Computed values

tetragonal FeMn in P4/mmm, tetragonal; DFT-LDA (remark: doubtful); density of states within about 0.2 eV of the Fermi level: 1.534 states/eV per atom; mean Fermi velocity: 3.237 10⁵ m/s
orthorhombic FeNiB2 in Amm2, orthorhombic, (010) surface, thickness t = 7.3 Å; DFT (PBE); density of states within about 0.2 eV of the Fermi level: 0.558 states/eV per atom; spin polarisation near the Fermi level: -15.02 %; largest spin moment on one atom: 2.087 μB
3R-NbS2 in R3m, rhombohedral, two-dimensional crystal, 4L; DFT (PBEsol); density of states within about 0.2 eV of the Fermi level: 0.846 states/eV per atom
rhombohedral LiVO2 in R-3m, rhombohedral, (11-20) surface, thickness t = 5.5 Å; AM05; density of states within about 0.2 eV of the Fermi level: 0.098 states/eV per atom
cubic LaB6 in Pm-3m, cubic; PW91; density of states within about 0.2 eV of the Fermi level: 0.131 states/eV per atom
rhombohedral ZrTiN2 in R-3m, rhombohedral, (11-20) surface, thickness t = 4.7 Å; r2SCAN meta-GGA; density of states within about 0.2 eV of the Fermi level: 0.492 states/eV per atom
tetragonal Ru2PtNi in P4mm, tetragonal, (110) surface, thickness t = 3.8 Å; r2SCAN meta-GGA; density of states within about 0.2 eV of the Fermi level: 1.433 states/eV per atom
hexagonal Co3Si in P63/mmc, hexagonal, (0001) surface, thickness t = 3.9 Å; DFT (PBEsol); density of states within about 0.2 eV of the Fermi level: 2.419 states/eV per atom
orthorhombic Sr2CuO3 in Immm, orthorhombic, (001) surface, thickness t = 18.8 Å; optB86b-vdW (remark: doubtful); density of states within about 0.2 eV of the Fermi level: 0.115 states/eV per atom
monoclinic RuCo5 in C2/m, monoclinic, (100) surface, thickness t = 12.2 Å; DFT (PBEsol) (remark: doubtful); density of states within about 0.2 eV of the Fermi level: 1.303 states/eV per atom
TiS, (11-20) thin film, ~8 Å thick, outermost S replaced by O; DFT-LDA (remark: doubtful); density of states within about 0.2 eV of the Fermi level: 0.529 states/eV per atom
Mo, (110) thin film, ~9 Å thick, outermost Mo replaced by Ta; revPBE; density of states within about 0.2 eV of the Fermi level: 0.680 states/eV per atom
tetragonal PdAu3 in I4/mmm, tetragonal, (100) surface, thickness t = 8.1 Å; DFT (PBEsol); density of states within about 0.2 eV of the Fermi level: 0.356 states/eV per atom
trigonal TaNbN2 in P-3m1, trigonal, (10-10) surface, thickness t = 10.1 Å; DFT (PBE); density of states within about 0.2 eV of the Fermi level: 0.360 states/eV per atom
orthorhombic Y2AlSi2 in Immm, orthorhombic; r2SCAN meta-GGA; density of states within about 0.2 eV of the Fermi level: 0.440 states/eV per atom
Ta3Ga2, (100) thin film, thickness: approx. 10 Å; DFT (PBEsol); density of states within about 0.2 eV of the Fermi level: 0.665 states/eV per atom
rocksalt YSb, (001) surface, thickness t = 18.6 Å; DFT (PBE); density of states within about 0.2 eV of the Fermi level: 0.119 states/eV per atom
MgAl4 in C2/m, (001) surface, 6.2 Å film; AM05; density of states within about 0.2 eV of the Fermi level: 0.454 states/eV per atom
dhcp Al; PW91; density of states within about 0.2 eV of the Fermi level: 0.409 states/eV per atom; mean Fermi velocity: 13.05 10⁵ m/s
trigonal HfTi2N3 in P-3m1, trigonal, (10-10) surface, thickness t = 5.3 Å; vdW-DF; density of states within about 0.2 eV of the Fermi level: 0.492 states/eV per atom
TiGeSi in C2/c, (001) surface, 8.7 Å film; DFT (PBE); density of states within about 0.2 eV of the Fermi level: 0.767 states/eV per atom
AgCuIn4, (100) film, about 10 Å thick, with Sn for the outermost In; r2SCAN meta-GGA; density of states within about 0.2 eV of the Fermi level: 0.473 states/eV per atom
B2 ScRu; AM05; density of states within about 0.2 eV of the Fermi level: 0.996 states/eV per atom
orthorhombic HfTiSi4 in F222, orthorhombic, (110) surface, thickness t = 8.5 Å; DFT (PBE); density of states within about 0.2 eV of the Fermi level: 0.615 states/eV per atom